First-principles data

Ba2LaMn3O7 (Pmmm)
functional: r²SCAN
fully quasi-harmonic mean linear thermal expansivity at room temperature computed with r2SCAN: 13.5 ×10⁻⁶ K⁻¹
absolute ratio of negative- to positive-Grüneisen mode contributions to thermal expansion at room temperature, calculated with r²SCAN: 0.00 %
product of the modulus of elasticity E and the squared mean coefficient of linear thermal expansion at room temperature from r²SCAN: 28.2 J/(m³ K²)

HfZr4C4 (P-1)
functional: r²SCAN
fully quasi-harmonic mean linear thermal expansivity at room temperature computed with r2SCAN: 5.5 ×10⁻⁶ K⁻¹
absolute ratio of negative- to positive-Grüneisen mode contributions to thermal expansion at room temperature, calculated with r²SCAN: 0.00 %
r2SCAN thermal pressure coefficient between 300 and 1000 K: 3.51 MPa/K

Hf3Zr2Si4 (P41212)
functional: r²SCAN
fully quasi-harmonic mean linear thermal expansivity at room temperature computed with r2SCAN: 7.7 ×10⁻⁶ K⁻¹
absolute ratio of negative- to positive-Grüneisen mode contributions to thermal expansion at room temperature, calculated with r²SCAN: 0.00 %
thermal expansion mismatch (r2SCAN mean αL at room temperature vs. 21 × 10⁻⁶/K): 13.5 ×10⁻⁶ K⁻¹

Sc3SeS2 (P-3m1)
functional: r²SCAN
fully quasi-harmonic mean linear thermal expansivity at room temperature computed with r2SCAN: 14.2 ×10⁻⁶ K⁻¹
absolute ratio of negative- to positive-Grüneisen mode contributions to thermal expansion at room temperature, calculated with r²SCAN: 0.00 %
thermal expansion mismatch (r2SCAN mean αL at room temperature vs. 21 × 10⁻⁶/K): 7.7 ×10⁻⁶ K⁻¹